Calculated properties

zinc-blende SiGe, interstitial cobalt (Co(i)), an ordered alloy, charge 0, spin 3/2, about Td symmetry; HSE06; total net spin on cobalt atoms 1.96 electrons; total net spin on germanium atoms 0.27 electrons; total net spin on silicon atoms 0.77 electrons
diamond-cubic Ge in Fd-3m, no. 227, cobalt at a substitutional site (Co(Ge)), at the measured lattice, charge -2, spin 3/2, about Td symmetry; DD-PBE0 on HSE06 geometries; total net spin on cobalt atoms 2.00 electrons; total net spin on germanium atoms 1.00 electrons